Simulation summary

1. a 3-atom Ta cluster on β-Si3N4(10-10) with 4.5 NH2 and 4.5 NH per nm², lowest form found, unreacted with the surface: rev-vdW-DF2 (remark: the same calculation in r2SCAN+rVV10 missed its lab check; rests on an intact structure that is metastable against reacting with the surface; the flat form isn't level) island binding energy per atom with respect to well-separated adatoms (> 0 if bound) 2.85 eV, E_form per atom (vs. bulk metal) 3.59 eV, cluster binding energy per atom with respect to atoms in vacuum (> 0 if bound) 4.67 eV
2. silicon-I, substitutional Pt impurity next to a substitutional Ge impurity (PtSi–GeSi), spin state with total moment 1 μB for defect charge +1 and 0 μB for defect charge 0: DD-r2SCAN (remark: the spin is unsure; the pair isn't bound at some charges) offset ΔQ of the potential energy curve minima for charge states +1 and 0 3.01 amu^½ Å, maximum displacement of any atom between the q = +1 and q = 0 geometries 0.19 Å
3. carbon (Fd-3m, No. 227), substitutional Co impurity (CoC), charge 0, spin 1/2, about C2v symmetry, nucleus: C with 4 C at 1.52 to 1.55 Å, 3.91 Å from the atom with the most spin, mean of 2 alike: DD-PBE0 on HSE06 geometries isotropic ¹³C hyperfine coupling constant 23.9 MHz, dipolar part of the ¹³C hyperfine interaction, (A∥ − A_iso)/2 2.89 MHz, net spin within the atom's Voronoi cell 0.022 electrons
4. Ir(111), with a quarter layer of O in fcc hollows (2×2), C atom (bonded to 2 H, N and C; C-N 1.47 Å, C-C 1.52 Å) of intact adsorbed SiH3(NEt2), coverage 0.98 per nm²: RPBE ΔSCF on r2SCAN+rVV10 geometries (remark: its lab check passed, but had no case like this; at best metastable, as a reacted form is lower) C 1s core-level binding energy (CLBE, Fermi-level reference, aligned to one measured peak) 285.69 eV
5. B3 aluminum arsenide, interstitial B (B(i)), charge state +1: HSE06 (partly with r2SCAN force constants) + T-matrix (remark: not checked against measurements; the defect's scattering is probably a little low; a charged defect's resonance can depend on the cell's size; from a small supercell, whose images affect the defect strongly) frequency of the lowest phonon-scattering resonance, sharp or broad, determined from scattering phase shifts 2.0 THz
6. zircon-type hafnium orthosilicate, F on the O site next to B on the Si site (FO–BSi), charge -1, spin 1/2, about Cs symmetry, nucleus: B with 3 O at 1.44 to 1.46 Å, part of the defect and with the most spin: HSE06 hybrid DFT (remark: this charge is never the stable one; the sign means little, as η is near 1) CQ(¹¹B) -0.57 MHz, η_EFG 0.90
7. hydroxylated (-111) surface of monoclinic HfO2 with 2.3 terminal OH/nm² and 2.3 bridging OH/nm², band of the torsion of OH bonded to Hf (mixed with the motion of the slab's own bonds; one mode per cell) at the reacting site before the step O-H* + Si(nPr)Cl3 → O-Si(nPr)Cl2* + HCl, A_cell = 1.3 nm²: r2SCAN+rVV10 (remark: not checked against measurements; less sure, as it couples to atoms that were held) IR intensity per cell from the dynamic dipole normal to the surface 21 km/mol
8. surface reaction SiCl4* → SiCl3* + Cl* on CsCl-type RuSi (110), Ru/Si-terminated, carrying 6.2 Cl per nm² beforehand, lateral cell area: 0.97 nm²: optB88-vdW//rev-vdW-DF2 (remark: the same calculation in rev-vdW-DF2 missed its lab check on clean surfaces' barriers; the search may have missed a lower arrangement of the layer; DFT didn't follow the whole path; the clean surface's value is doubtful) change in apparent activation energy relative to the clean surface, both measured from the gas phase 0.88 eV
9. HZO (Pc, No. 7), Si on the Hf site next to Al on the Hf site (SiHf–AlHf), polar orthorhombic phase, Hf and Zr in alternate (001) planes, charge 0, spin 1/2, about C1 symmetry, nucleus: Zr with 7 O at 2.02 to 2.37 Å, 2.15 Å from the atom with the most spin: r2SCAN on HSE06 geometries (remark: a lower, rearranged state exists; the isotropic part is numerically unsure by about 3 MHz; the isotropic part lacks core polarization; in a test radical the isotropic part was over 25% off the all-electron value) isotropic component of the ⁹¹Zr hyperfine tensor 6.42 MHz
10. aqueous Hf–N bond cleavage by HF and H3O⁺ in the HfF3-NH2 cluster model of an oxidized hafnium nitride surface, with 3 extra waters treated explicitly, 1 mol L⁻¹ preassembled etchant, metal first coordinates the incoming group: LC-ωPBE-D3(BJ)/SMD//B3LYP-D4 (remark: this method missed its lab check; the metal has fewer neighbors than in many solids, so may react far more easily than its film; the metal may hold too few waters; ωB97M-V's barriers on metals are below measured ones) ΔG‡ at 25 °C (maximum rise in G from the reactants or any prior minimum) 52.4 kJ/mol, lg(k/s⁻¹) per bond from Eyring theory at 25 °C and c(preassociated etchant) = 1 mol/L 3.6
11. CH3CH(CH3)NH2 adsorbed on Al/Cu-terminated θ-CuAl2(101): rev-vdW-DF2 (remark: this method missed its lab check on binding energies) harmonic free energy of adsorption at 10 Pa and 200 °C 0.12 eV, harmonic free energy of adsorption at 10 Pa and 300 °C 0.37 eV, harmonic free energy of adsorption at 10 Pa and 400 °C 0.62 eV
12. lone Ir adatom on stepped Pt(111) at the B step (triangular microfacet): transition-state theory on r2SCAN+rVV10 with PBEsol's prefactor (remark: this method missed its lab check on barriers; functionals disagree on its spin; the slab's magnetism may be an artefact) hop-over (roll-over) step-descent rate per path at 25 °C 3.2 s⁻¹, hop-over (roll-over) step-descent rate per path at 100 °C 800 s⁻¹, hop-over (roll-over) step-descent rate per path at 250 °C 430000 s⁻¹, hop-over (roll-over) step-descent rate per path at 400 °C 1.4e+07 s⁻¹